B at the C position (next to 3 Mo and 1 W) in W2MoSiC4 (P3m1, No. 156) (1/16 substitution) was studied in HSE06, where its density of electronic states g(E) within roughly 0.4 eV on either side of the Fermi level equals 0.348 states/eV per atom.
A neutral Sn vacancy in ZrSnPtS6 (Cm) (36-atom cell) was studied in r2SCAN+rVV10, where its average nearest-neighbor outward relaxation at the defect site equals -0.379 Å and its largest displacement of a host atom equals 2.007 Å.
Within SOGGA, Pb at the In position in InAl2C (P6_3/mmc, No. 194) (1/8 substitution) is found to have a density of electronic states g(E) within roughly 0.4 eV on either side of the Fermi level of 0.165 states/eV per atom.
Within r2SCAN, Ga at the Cd position (site 1 of 2) in ordered Cd0.5Zn0.5S (Cm, No. 8) (1/8 substitution) is found to have a unit cell dimension a of 13.16 Å, a lattice parameter b of 3.955 Å, a c lattice constant of 6.938 Å, a ⟨d⟩ from the doped site to its 4 NNs of 2.398 Å and a volume change per atom of -0.167 %.
The (10-10) surface of VFeSb (P6_3/mmc, No. 194) (11.3 Å thick layer) was studied in r2SCAN+rVV10, where its electron work function equals 4.42 eV.
C at the P position in LaCo2SiP (I4mm, No. 107) (1/5 substitution) was studied in HSE06 (remark: doubtful), where its substitution energy equals 2.38 eV.
Within MACE-MPA-0 (machine-learned potential), La2Co2O5 (C2/c) is found to have a θ_D^el of 329.0 K.
Within r2SCAN, the (100) surface of CaPt2GeSi (P4/nmm) (10.6 Å film) is found to have a surface energy σ of 0.93 J/m².
The (100) surface of Na2TlNbO4 (I-42m, No. 121) (14.7 Å thick layer) was studied in r2SCAN (remark: doubtful: it includes the strain energy of another functional's geometry), where its surface energy σ equals 0.57 J/m².
Within PBEsol, Te at the S position (next to 2 Cu and 2 Ge) in Cu2GeS3 (Imm2, No. 44) (1/15 substitution) is found to have a substitution energy of 0.85 eV.
The (100) surface of Au4Cu3 (I4/mmm, No. 139) (7.3 Å thick layer) was studied in optPBE-vdW, where its density of electronic states g(E) within roughly 0.2 eV on either side of the Fermi level equals 0.311 states/eV per atom.
Within r2SCAN, Sn4GeC3 (P-43m) is found to have an enthalpy of formation of 0.76 eV/atom.
Within r2SCAN, Sc substituting for Co in delafossite PdCoO2 (R-3m) (1 in 7) is found to have a substitution energy of -4.95 eV.
Within r2SCAN+SOC, a neutral Al-on-Ga antisite in Hf2GaAl3 (R-3m) (24-atom cell, from the pure elements) is found to have an E_f of 0.01 eV.
La4PdPS2 (P2/m, No. 10) was studied in LAK (remark: doubtful: it includes the strain energy of another functional's geometry), where its enthalpy of formation equals -1.82 eV/atom.
A neutral H interstitial in Rb2KNbO4 (I-42m) (32-atom cell) was studied in HLE17, where its calculated largest E_g near the Fermi energy equals 4.254 eV and its calculated E_LUMO − E_HOMO equals 0.038 eV.
A freestanding sheet of IrPS3Se (C2/m, No. 12) (1 layer thick) was studied in HISS+SOC, where its ionization potential (IP) equals 6.81 eV.
Within PBE0, Na at the Ba position in scheelite-type BaMoO4 (I4_1/a, No. 88) (1/4 substitution) (remark: doubtful: the run may have ended in a false, metastable or unconverged electronic or spin state) is found to have a calculated largest E_g near the Fermi energy of 5.058 eV, a calculated E_LUMO − E_HOMO of 0.000 eV and a largest single-site spin moment (m_max) of 0.172 μB. In experiments on undoped BaMoO4 (scheelite, I41/a), the optical gap is 4.47 eV (powder, ball-milled 30 min at 850 rpm, crystallite size 27 nm, UV-Vis absorption).
CaLaY2In8 (R3m, No. 160) was studied in PBEsol, where its atomic volume equals 25.3 Å^3/atom.
Hf3Si2 (P4/mbm, No. 127) was studied in SCAN, where its density of electronic states g(E) within roughly 0.4 eV on either side of the Fermi level equals 0.629 states/eV per atom.
Within PET-OMat-S (machine-learned potential), the (110) surface of IrNi5Zn4 (P4/mmm, No. 123) (5.6 Å thick layer) is found to have a surface energy σ of 1.79 J/m².
The (110) surface of Zn2OS (I-42d, No. 122) (7.0 Å thick layer) was studied in PBEsol, where its surface energy σ equals 0.66 J/m².
Within r2SCAN, Pd3AsSe (C2/m, No. 12) is found to have an enthalpy of formation of -0.28 eV/atom.
Within rev-vdW-DF2, the (001) surface of RhPt3In (Cmcm, No. 63) (3.9 Å thick layer) is found to have an electron work function of 5.30 eV.